When ordered AlAs0.5P0.5 in P3m1, No. 156 is calculated with DFT-PBEsol (remark: doubtful), the thermal expansion coefficient across the c axis at 300 K is 3.165 10⁻⁶/K and the thermal expansion coefficient along the c axis at 300 K is 2.840 10⁻⁶/K.

We ran DFT-PBEsol on α-cristobalite SiO2 in P41212 (remark: doubtful) and found that its thermal expansion coefficient across the c axis at 300 K is 21.47 10⁻⁶/K and its thermal expansion coefficient along the c axis at 300 K is 41.23 10⁻⁶/K. Measurements on it find a linear thermal expansion coefficient of 12.5 10⁻⁶/K (α-cristobalite, 293 to 373 K) and a linear thermal expansion coefficient of 52.7 10⁻⁶/K (low cristobalite, along c, 301 to 491 K).